Computed values

When Se1 Ta2 (P4/nmm) (ε = +2.4% along [100], all other strain components zero) is calculated with optB88-vdW, the density of states within about 0.2 eV of the Fermi level is 0.624 states/eV per atom, the energy relative to the unstrained cell is 7.296 meV/atom and the uniaxial stress, positive in tension is 5.091 GPa. When In1 Pd2 Pt1 (P4/mmm) is calculated with PBEsol, the density of states within about 0.2 eV of the Fermi level is 0.807 states/eV per atom, the mean Fermi velocity is 3.615 10⁵ m/s, the shear modulus (Hill average) is 58.26 GPa, the Young's modulus (Hill average) is 158.7 GPa, the elastic constant C11 is 238.3 GPa and the elastic constant C12 is 163.4 GPa. When Au1 Bi1 Ca1 (P6₃mc) (using the CaAuSb cell parameters) is calculated with LDA, the density of states within about 0.2 eV of the Fermi level is 0.150 states/eV per atom. We ran HSE06 on Mo1 Pt4 (I4/m) (+1% equibiaxial strain in (001), other strain components zero) and found that its density of states within about 0.2 eV of the Fermi level is 0.656 states/eV per atom, its energy relative to the unstrained cell is 5.768 meV/atom and its mean in-plane stress, positive in tension is 5.989 GPa. We ran LDA on C1 Hf4 N3 (Cmmm) and found that its density of states within about 0.2 eV of the Fermi level is 0.258 states/eV per atom. We ran revTPSS on As2 Ba1 Hf1 (R3̄m) and found that its density of states within about 0.2 eV of the Fermi level is 0.182 states/eV per atom and its mean Fermi velocity is 5.786 10⁵ m/s. When Al1 Ca1 Cu1 (I4/mmm) is calculated with SCAN, the density of states within about 0.2 eV of the Fermi level is 0.330 states/eV per atom. We ran r²SCAN+SOC on Al1 C1 Ta3 (Cmcm) (using the Ta₃GaC cell parameters) and found that its density of states within about 0.2 eV of the Fermi level is 0.344 states/eV per atom. We ran HSE06 on Ba1 Pt1 Zn1 (P6₃/mmc) (uniaxial [112̄0] strain of -1%) and found that its density of states within about 0.2 eV of the Fermi level is 0.360 states/eV per atom, its energy relative to the unstrained cell is 0.469 meV/atom and its uniaxial stress, positive in tension is -0.586 GPa. When LaZn4 (I4/mmm) (on the lattice of LaAu4) is calculated with r²SCAN+D4+SOC, the density of states within about 0.2 eV of the Fermi level is 0.324 states/eV per atom. When In1 La2 Si1 (Fm3̄m) is calculated with LDA, the density of states within about 0.2 eV of the Fermi level is 0.888 states/eV per atom and the mean Fermi velocity is 3.997 10⁵ m/s. We ran rev-vdW-DF2 on TaSiP (P4/nmm) (on the lattice of TaSiAs) and found that its density of states within about 0.2 eV of the Fermi level is 0.263 states/eV per atom. We ran HSE06 on Sc2 V1 Zn1 (P4/mmm) (remark: not the ground state; doubtful) and found that its density of states within about 0.2 eV of the Fermi level is 0.657 states/eV per atom and its mean Fermi velocity is 3.725 10⁵ m/s. When TiAl2 (Cmmm) is calculated with LDA, the density of states within about 0.2 eV of the Fermi level is 0.436 states/eV per atom. When MoGaAs (P4/nmm) is calculated with HSE06, the density of states within about 0.2 eV of the Fermi level is 0.060 states/eV per atom. We ran r2SCAN on YLaRu2Sn2 (P4mm) and found that its density of states within about 0.2 eV of the Fermi level is 0.654 states/eV per atom, its Drude plasma energy (mean over directions) is 2.699 eV, its Drude plasma energy (in the basal plane) is 2.852 eV, its Drude plasma energy (along c) is 2.362 eV, its resistivity times mean free path, ρλ (mean over directions) is 22.40 10⁻¹⁶ Ω m² and its resistivity times mean free path, ρλ (in the basal plane) is 19.43 10⁻¹⁶ Ω m².